Calculated properties

Q: What does GGA-PBEsol give for LiMgAs (space group P4/nmm)?
A: The volume is 17.2 Å3/atom.